Simulation summary

With DFT-r2SCAN, we obtain for O interstitial in amorphous InGaZnO$_{4}$ (cooling rate 270 K/ps) (charge -1, with O bonded to Ga at 1.84 Å, In at 2.19 Å) (remark: a learned potential made the glass; a lower form of another sort isn't counted) a net charge on that O (Bader partitioning) of -0.89 e.
Calculations on interstitial O in amorphous In-Ga-Zn oxide (In:Ga:Zn = 1:4:1) (charge -1, with O bonded to Ga at 1.96 Å, Zn at 1.98 Å, Ga at 2.04 Å, Ga at 2.11 Å) with DFT-r2SCAN (remark: a learned potential made the glass) yield a net charge on that O (Bader partitioning) of -1.31 e.
With DFT-r2SCAN, we obtain for interstitial oxygen in amorphous indium gallium oxide (In:Ga = 1:5) (charge -1, with O bonded to Ga at 1.89 Å, In at 2.16 Å) (remark: a learned potential made the glass) a net charge on that O (Bader partitioning) of -0.85 e.
With DFT-r2SCAN, we obtain for interstitial O in amorphous In-Ga-Zn oxide (In:Ga:Zn = 3:2:1) (charge -1, with O bonded to Ga at 1.89 Å, In at 2.26 Å) (remark: a learned potential made the glass) a net charge on that O (Bader partitioning) of -0.79 e.
With DFT-r2SCAN, we obtain for O_i in amorphous Ga$_{2}$O$_{3}$ (charge -1, with O bonded to Ga at 1.87 Å, Ga at 1.98 Å) (remark: a learned potential made the glass) a net charge on that O (Bader partitioning) of -0.87 e.
Calculations on interstitial oxygen in amorphous gallium zinc oxide (Ga:Zn = 1:5) (q = -1, O bound to Zn (1.96 Å), Zn (2.06 Å) and Zn (2.23 Å)) with DFT-r2SCAN (remark: a learned potential made the glass) yield a net charge on that O (Bader partitioning) of -0.90 e.
With DFT-r2SCAN, we obtain for interstitial oxygen in amorphous indium zinc oxide (In:Zn = 1:5) (charge -1, with O bonded to Zn at 1.92 Å, Zn at 1.92 Å, In at 2.10 Å, Zn at 2.41 Å) (remark: a learned potential made the glass) a net charge on that O (Bader partitioning) of -1.28 e.